formula  symmetry  functional  computed least direct gap [eV]  computed band gap with spin-orbit coupling [eV]
Ba₃GeI₂  C2/m  HSE06  0.84  0.63